Computed values

Task: estimate the rev-vdW-DF2//r²SCAN+rVV10 result for the reaction O-H* + Mo(NtBu)2(NMe2)2 → O-Mo(NtBu)2(NMe2)* + HNMe2 (Mo(NtBu)2(NMe2)2 = bis(tert-butylimido)bis(dimethylamido)molybdenum) at a full inhibitor layer of bis(dimethylamino)dimethylsilane (bound by SiMe2(NMe2)2 + H* → SiC4H12N* + C2H7N; 2.1 per nm²), less one molecule per cell, on amorphous SiO₂ with 4.1 OH/nm² (supercell area of 1.45 nm²) (remark: not checked against measurements; from a constrained structure, not a true saddle; one patch of a glass that a learned potential made; the reference layer relaxed to a lower form; the slab has a lower form).
Answer: E_TS − E(separated reactants) -0.32 eV and ΔE‡ (from the adsorbed state) 0.50 eV